Computed values

| compound | space group | case | theory | remark | result |
|---|---|---|---|---|---|
| free-standing fluorite-type CeO2 (Fm-3m) nanosheet with (111) faces and 5 cation layers | - | with 1 × (3 O → 2 N) substitution on each surface per 51 Å² cell | one-shot HSE06 on r2SCAN+rVV10 orbitals and geometries | not checked against measurements | surface energy (mean of both faces, relative to the crystal and free NH3 and H2O at 0 K) 2.42 J/m²; energy relative to the bulk cubic (fluorite, Fm-3m) phase and free NH3 and H2O at 0 K 771.6 meV per cation; energy change from the bare film (per 3 O replaced by 2 N, taking up NH3 and giving off H2O, negative if favorable) 5.160 eV; change in ionisation energy from the bare film (from the bulk band edge, mean of both faces) -0.96 eV |
| amorphous gallium-zinc oxide (5:1 Ga:Zn) | - | O atom (bonded to 2 Ga and 1 Zn; 3.04 Å from the defect) at interstitial H (charge -1; as a hydroxyl; nearest metals Ga at 2.4 Å, Zn at 2.5 Å, Zn at 2.5 Å, Ga at 2.6 Å and Ga at 2.7 Å) | r²SCAN | such values missed their lab check; a learned potential made the glass; metals trap two of the electrons; includes a lasting rearrangement of the glass | quadrupole coupling C_Q of ¹⁷O 4.96 MHz; field-gradient asymmetry η 0.59 |
| H-terminated Si(100)-(2×1) (one H per dimer atom) | - | band of the C-H stretch of CH bonded to two C and Ru (5 modes per cell) at the reacting site after the step Si-H* + RuCp2 → Si-Ru(C5H5)* + CpH, 1.2 nm² per periodic cell | PBEsol | not checked against measurements; the product may have lower forms | infrared intensity (per cell, field normal to the surface) 0.6 km/mol |
| sphalerite SeZn | - | V_Zn, charge -2, defect conc. 1E20 cm-3, w/o free-carrier scattering | PBEsol (partly with r2SCAN force constants) + T-matrix and Boltzmann transport | the same calculation in r2SCAN missed its lab check on dopants that give free carriers; the defect's scattering is probably a little low; a lower structure may have been missed; this charge state may not be the stable one | mean phonon-defect scattering rate (0.5 THz) 0.21 ns⁻¹; mean phonon-defect scattering rate (1 THz) 4.5 ns⁻¹; mean phonon-defect scattering rate (1.5 THz) 28 ns⁻¹; mean phonon-defect scattering rate (2 THz) 52 ns⁻¹; mean phonon-defect scattering rate (3 THz) 140 ns⁻¹ |
| a-InGaZnO4 (cooling rate 270 K/ps) | - | O atom (bonded to 1 In and 2 Ga; 3.73 Å from the defect) at an O vacancy (charge +2; the missing O was bonded to 1 In and 2 Ga; nearest metals Ga at 2.0 Å, In at 2.1 Å, In at 2.8 Å, Ga at 3.0 Å and Ga at 3.1 Å) | LAK on r2SCAN geometries | such values missed their lab check; a learned potential made the glass | quadrupole coupling C_Q of ¹⁷O 5.92 MHz |
| zircon-type HfO4Si | - | H–Al defect pair (H_i–Al_Si), charge +1, spin 1/2, about C1 symmetry, nucleus: O with 1 Si at 1.64 Å and 2 Hf at 2.17 to 2.31 Å, 2.77 Å from the atom with the most spin | PBEsol on HSE06 geometries | - | isotropic ¹⁷O hyperfine coupling a -2.80 MHz; axial ¹⁷O hyperfine coupling b (A∥ = a + 2b) -5.26 MHz; quadrupole coupling eQVzz/h of ¹⁷O -2.16 MHz; net spin on the atom (in its Voronoi cell) 0.032 electrons |
| one Sc atom on free-standing monolayer InSe with one Se vacancy in the upper face | - | where it lands from above, in a periodic sheet of 63 atoms | r2SCAN+rVV10 | - | highest filled level relative to the vacuum (on the atom's side) -4.84 eV; lowest empty level relative to the vacuum (on the atom's side) -4.03 eV |
| hexagonal Si2Ta | P6_222 | freestanding 1.09 nm (0001) film, 5-atomic-layer film with current flowing along [10-10] at 300 K | PBEsol on rescaled r2SCAN geometries | not checked against measurements | ballistic conductance per width 8.32 G₀/nm; ballistic conductance per cross-sectional area 0.591 ×10¹⁵ S/m²; ratio to the bulk's ballistic conductance per area 1.65; ratio to the bulk's conductivity (at the same constant relaxation time) 1.28 |
| monoclinic HfO2 | P21/c | F on O's site next to Y on Hf's site, in its lowest form at each charge | HSE06 | the supercell may bias an open shell's anisotropy; not checked against measurements | slope of the formation energy with tensile biaxial strain in the (001) plane (charge +1, Fermi level at the valence band top) -107 meV/%; slope of the formation energy with tensile strain under uniaxial stress along [100] (charge +1, Fermi level at the valence band top) -29 meV/% |
| tetragonal rutile O2Sn | - | Al–Al defect pair (Al_Sn–Al_Sn), charge 0, spin 1, about C1 symmetry, nucleus: Sn with 6 O at 2.06 to 2.10 Å, 3.54 Å from the atom with the most spin | DD-PBE0 on HSE06 geometries | the isotropic part lacks core polarization | isotropic ¹¹⁹Sn hyperfine coupling a 14.8 MHz; axial ¹¹⁹Sn hyperfine coupling b (A∥ = a + 2b) -0.41 MHz |
| SiO2-covered Si3N4 | - | N atom (bonded to 1 N at 1.45 Å and 2 Si at 1.69 to 1.73 Å; 2.6 Å from the defect's centre; 5.2 Å into the amorphous Si3N4 from the interface) at interstitial O (charge 0; 2.9 Å into the amorphous Si3N4 from the interface) in a stack | HSE06 | one small model of the interface; atoms move off their sites | intrinsic-atomic-orbital (IAO) charge of N (ground state) -0.79 e |
| perovskite (SrZrO3)_8 containing 1 substitutional C at Zr positions | - | relaxed to zero stress, space group P1, pseudocubic lattice a ≤ b ≤ c | PBEsol on r2SCAN+rVV10 geometries | not checked against measurements | mean Born effective charge of C along a 1.89 e; mean Born effective charge of C along b 2.60 e; mean Born effective charge of C along c 3.11 e; mean Born effective charge of O along a -2.51 e; mean Born effective charge of O along b -2.54 e; mean Born effective charge of O along c -2.57 e |
| O interstitial near SiO2 on polar-face 4H-SiC | - | 2.0 Å into the amorphous SiO2 from interface 2, the C face, (000-1), of 4H-SiC against SiO2, bonded to 1 O + 1 Si at charge 0, bonded to 2 Si at charge -2, Fermi level at the VBM of 4H-SiC, against O2 molecules | r²SCAN | one site in one model; not checked against measurements | formation energy (charge 0) 1.30 eV |
| fluorinated wurtzite ZnO(10-10) slab, 11.9 F per nm² | - | surface Zn atom (bonded to 2 F and O, and to Cl of the adsorbate; 1.2 Å below the adsorbate-free surface's top heavy atom) beside reacted SiMe3Cl (split into C3H9Si (on F) and Cl (on Zn)), θ = 0.75 nm⁻² | r2SCAN ΔSCF on r2SCAN+rVV10 geometries | its lab check passed, but had no case like this; the surface is metastable, as it has a lower form; its calibration, in a metal, may not carry over; other products may be lower | core-level Zn 2p3/2 binding energy (from the vacuum level of the adsorbate-free surface, calibrated to one measured line) 1028.69 eV |
| non-crystalline In–Ga–Zn oxide with [In]:[Ga]:[Zn] = 1:4:1 | - | O atom (neighbours Ga at 1.83 Å (which has 4 O), Ga at 1.87 Å (4 O), Ga at 2.02 Å (6 O); 3.39 Å from the defect) at an O vacancy (charge +2; the missing O was bonded to 1 In and 2 Ga; nearest metals Ga at 2.6 Å, In at 2.7 Å, Ga at 3.1 Å, Ga at 3.3 Å and Zn at 3.4 Å) | r2SCAN with a full core hole | such values missed their lab check; a learned potential made the glass; includes a lasting rearrangement of the glass | shift of the onset of the O K-edge absorption (relative to the same atom without the defect) 0.16 eV; shift of the centroid of the O K-edge absorption (relative to the same atom without the defect) -0.09 eV |
| gaseous PhCHO | - | name: benzaldehyde | G0W0@ωB97X-D3(BJ)//ωB97X-D3(BJ) | - | binding energy of occupied level 7 (counted from the highest, with levels of like energy grouped) 15.2 eV; binding energy of occupied level 8 (counted from the highest, with levels of like energy grouped) 15.9 eV; binding energy of occupied level 9 (counted from the highest, with levels of like energy grouped) 16.5 eV; binding energy of occupied level 10 (counted from the highest, with levels of like energy grouped) 17.7 eV; binding energy of occupied level 11 (counted from the highest, with levels of like energy grouped) 19.1 eV |